Calculated properties

Q: What does optB86b-vdW give for Cu2PdAgHf2 in #139 (remark: doubtful: it includes the strain energy of another functional's geometry)?
A: The mixing energy relative to HfPdCu and HfAgCu in the P4/mmm structure is -19.18 meV atom⁻¹.